| Compound | Space group | Case | Theory | Remark | Lowest principal elastic dipole moment (positive sign: defect expands the lattice) [eV] | P2, elastic dipole tensor eigenvalue with P1 ≤ P2 ≤ P3 (positive for expansion) [eV] | P1 (elastic dipole principal values ordered P1 ≥ P2 ≥ P3, positive for dilatation of the crystal) [eV] |
|---|---|---|---|---|---|---|---|
| fluorite-type CoSi2 | Fm-3m | V_Si-B_Si associate, in the lowest-energy configuration along its migration path | RPBE | a rival form or path lies close; not checked against measurements | -22.0 | -14.1 | -5.4 |